Simulation summary

| compound | symmetry | system | theory | remark | result |
|---|---|---|---|---|---|
| In4PbBi3 | I4/mcm | (100) surface | r2SCAN+rVV10 | - | surface energy σ 0.48 J m-2 |
| SiTeS | P21/c | (100) surface | r2SCAN+rVV10 | - | surface energy σ 0.13 J m-2 |
| La₂CdO₄ | #227 | - | the study of doping limits (r2SCAN, against HSE06's band edges) | - | upper limit of the Fermi level under n-type doping, measured down from the CBM 0.83 eV |
| Mo₅Ge₃ | #140 | - | DFT (r2SCAN) | - | formation energy per atom -0.11 eV/atom |
| WMo₂O₆ | #136 | - | r2SCAN+U | - | calculated direct band gap 1.74 eV |
| La2MgGeO6 | R-3 | - | r2SCAN+rVV10 | - | density ρ 6.73 g cm⁻³; signed distance to the hull of all other phases (positive above) -49 meV per atom; energy of cohesion 6.34 eV/atom |
| AuCd₈In₁₅Ge₈As₃₂ | #82 | - | r2SCAN+rVV10 | - | calculated VBM–CBM gap 0.00 eV |
| ScHf₆N(001) surface | #15 | - | DFT (r2SCAN) | - | workfunction 3.20 eV |
| Bi₁₄Mo₅O₃₆ | #5 | Mgᵢ defect | the study of a defect (r2SCAN, against HSE06's band edges, with one trapped carrier's self-interaction removed) | - | ΔEf of the defect at midgap under optimal growth conditions for its formation 0.78 eV; interstitial formation energy at mid-gap (elemental reference) -2.98 eV |
| ordered Mg₀.₂₅Cd₀.₇₅S | #31 | - | r2SCAN+rVV10 | - | calculated direct band gap 2.18 eV |
| Li₃NdTe₃ | #148 | - | derived from HSE06, and from the study of doping limits (r2SCAN+rVV10, against HSE06's band edges) | - | width of the Fermi-level window between the doping limits 1.15 eV |
| Sc₄Sb₃Te | #65 | - | r2SCAN+rVV10 | - | density ρ 5.56 g cm⁻³; signed distance to the hull of all other phases (positive above) 8 meV per atom; energy of cohesion 4.68 eV/atom; total DOS at the Fermi energy 0.29 per eV per atom |
| ScCrTeO₆ | #163 | - | r2SCAN+U | - | maximum on-site magnetic moment 2.42 μ_B; net magnetization 0.00 T; FM stabilisation energy against the most favourable competing order -7 meV per magnetic atom |
| ThNi₄B(101̄0) surface | #191 | spin polarization neglected | DFT (r2SCAN) | - | surface energy σ 2.04 J m-2 |
| CuGaSnSe₄ | #82 | V_{Se}× defect, Se-rich growth conditions | r2SCAN+rVV10 | - | E_f 1.95 eV |
| Cu₂MgSiSe₄ | #121 | - | DFT (r2SCAN) | - | shear modulus μ 26 GPa; tensile modulus 70 GPa |
| HfTi₂P | #63 | - | DFT (r2SCAN) | - | formation energy per atom -0.94 eV/atom |
| Hf₅CoSb₂(100) surface | #140 | slab: large | BEEF-vdW, on RPBE's structures | - | BEEF-vdW oxygen adsorption energy E_ads -3.31 eV |
| La₃NiSi₃ | #44 | - | DFT (r2SCAN) | - | calculated VBM–CBM gap 0.00 eV |
| CuAl2-type Zr₂Ni(100) surface | - | spin polarization neglected | r2SCAN+rVV10 | - | workfunction 3.83 eV |
| BaLa8CoSi6O26 | P3 | - | r2SCAN+U | - | formation energy per atom -3.51 eV/atom |
| Hg₂ZnTe₃ | #9 | - | r2SCAN+rVV10 | without spin-orbit coupling | calculated VBM–CBM gap 0.21 eV |
| Heusler Co₂MnGa(110) surface | - | - | DFT (r2SCAN) | - | DFT-r2SCAN adsorption energy of atomic oxygen -0.915 eV |
| Sr7Au3 | P63mc | - | r2SCAN+rVV10 | - | elongation of the Wulff polyhedron 1.09; flatness of the equilibrium crystal habit 1; dominant facet family's share of the equilibrium crystal shape (ECS) area 42 %; area-averaged γ of the equilibrium crystal shape (ECS) 0.54 J m-2; energy of formation of a 5 nm nanocrystal -0.347 eV/atom; sphericity Ψ of the equilibrium particle shape 0.96 |